Computed values

[PBEsol on HSE06 geometries] 2H-AlN, B_Al–Zr_Al pair, charge 0, spin 1/2, about C1 symmetry, nucleus: Al with 4 N at 1.85 to 1.90 Å, 3.25 Å from the atom with the most spin: quadrupole coupling constant C_Q(²⁷Al) = 1.98 MHz, atomic spin population (Voronoi partitioning) = 0.011 electrons